DFT results

In0.1875Al0.125Ga0.6875As–Al0.25Ga0.75As0.8125Sb0.1875 heterointerface, pseudomorphic on GaAs(001) / HSE06 with spin–orbit coupling / conduction band offset of Al0.25Ga0.75As0.8125Sb0.1875 with respect to In0.1875Al0.125Ga0.6875As 0.287 eV / valence band offset of In0.1875Al0.125Ga0.6875As with respect to Al0.25Ga0.75As0.8125Sb0.1875 -0.148 eV / computed band gap E_g of In0.1875Al0.125Ga0.6875As 1.23 eV / computed band gap E_g of Al0.25Ga0.75As0.8125Sb0.1875 1.37 eV
R3m BaTiO3(11-20) on Pnnm PtO2(100) / r²SCAN+rVV10 / work of interfacial separation 1.84 J/m^2 / closest atomic contact across the interface 1.98 Å / dipole potential step across the interface -1.91 eV
SiGe(100)–PtGe interface / DFT (r2SCAN) / energy per unit interface area 0.608 J/m^2
monolayer GeSe in contact with Pd(111) / r²SCAN+rVV10 with HSE06 band edges (remark: the sheet didn't stay whole; this method failed a lab check: a barrier's change between two contacts, against spectra) / n-SBH 0.877 eV / p-SBH 0.993 eV
Mg(0001) on top of RbTmO2(10-14) / r²SCAN+rVV10 with HSE06 band edges (remark: this method failed a lab check: a barrier's change between two metals on one substrate; 4f levels left out) / n-SBH 1.39 eV / p-SBH 3.73 eV
orthorhombic Al2InP3 [Imm2] / r²SCAN+rVV10 / total magnetic moment per atom 0.00 μB/atom
NaF(100)/CsHgF3(100) interface / r²SCAN+rVV10 / work of interfacial separation 0.810 J/m^2 / closest atomic contact across the interface 2.34 Å / dipole potential step across the interface -0.511 eV
Si(111)–ErSi interface / r²SCAN with HSE06 band edges (remark: 4f levels left out) / n-SBH 0.434 eV / p-SBH 0.685 eV [lab value: ErSi on Si: Schottky barrier for electrons = 0.28 eV (film, to inversion layer on p-type Si), Schottky barrier for holes = 0.84 eV (p-type substrate)]
RbF(100) covered by monoclinic ZrO2(111) / r²SCAN+rVV10 with HSE06 band edges / valence band offset of ZrO2 with respect to RbF 0.796 eV / conduction band offset of ZrO2 with respect to RbF -1.74 eV
monolayer PtTe2 on ZrSiS / r²SCAN+rVV10 with HSE06 band edges (remark: this method failed a lab check: a barrier's change between two contacts, against spectra) / n-SBH 0.851 eV / p-SBH -0.200 eV
MgGeAs2(001) covered by MgO(100) / r²SCAN+rVV10 with HSE06 band edges / valence band offset of MgO with respect to MgGeAs2 -1.38 eV / conduction band offset of MgO with respect to MgGeAs2 3.80 eV
cubic La2O3(110)/CuGaS2(101) interface / r²SCAN+rVV10 / work of interfacial separation 1.18 J/m^2 / closest atomic contact across the interface 1.81 Å / dipole potential step across the interface -2.68 eV
Sn(110)/BaTiF6(11-20) interface / r²SCAN+rVV10 (remark: this method failed a lab check: work of separation) / work of interfacial separation 0.225 J/m^2
Pn-3m SiC2N4(100) on P-4m2 InGaP2(100) [zincblende (110)], fit 2 / r²SCAN+rVV10 with HSE06 band edges / valence band offset of SiC2N4 with respect to InGaP2 -1.40 eV / conduction band offset of SiC2N4 with respect to InGaP2 2.38 eV
tetragonal Zn8Pd4Li [I4/mmm] / DFT (r2SCAN) / atomic volume 15.6 Å³ per atom
V(110) on V2C(111) (ζ-Fe2N structure) / r²SCAN+rVV10 / work of separation (WoS) 5.02 J/m^2 / work of adhesion (capped at twice the metal surface energy) 5.02 J/m^2 / equilibrium contact angle 44.1 degrees / separation between the metal and substrate slabs 1.27 Å
InP(100) covered by BaSb2O6(11-20) / r²SCAN+rVV10 with HSE06 band edges / valence band offset of BaSb2O6 with respect to InP -2.47 eV / conduction band offset of BaSb2O6 with respect to InP 1.01 eV
Ta(100)/V(100) interface / r²SCAN+rVV10 / work of interfacial separation 4.57 J/m^2 / closest atomic contact across the interface 2.52 Å / contact potential difference (CPD) 0.0479 eV
Ru(0001) on HfO2(210) (polar orthorhombic hafnia structure) / r²SCAN+rVV10 / separation between the metal and substrate slabs 1.78 Å
BaHCl(001) covered by YCuS2(100) / r²SCAN+rVV10 with HSE06 band edges / valence band offset of YCuS2 with respect to BaHCl 0.776 eV / conduction band offset of YCuS2 with respect to BaHCl -1.01 eV
RuAl(110) coating on LiYF4(112) (scheelite type) / r²SCAN+rVV10 with HSE06 band edges / n-SBH 3.83 eV
Amm2 BaTiO3(010) on P-4m2 Si3Ge(112) [diamond structure (110)] / r²SCAN+rVV10 with HSE06 band edges / valence band offset of BaTiO3 with respect to Si3Ge -3.27 eV / conduction band offset of BaTiO3 with respect to Si3Ge -0.577 eV
Lu(0001)/Cu(100) interface / r²SCAN+rVV10 / work of interfacial separation 3.37 J/m^2 / closest atomic contact across the interface 2.56 Å / contact potential difference (CPD) -1.01 eV
Ta(110) on top of Ag2MoO4(110) / r²SCAN+rVV10 with HSE06 band edges (remark: this method failed a lab check: a barrier's change between two metals on one substrate) / n-SBH 1.48 eV / p-SBH 2.01 eV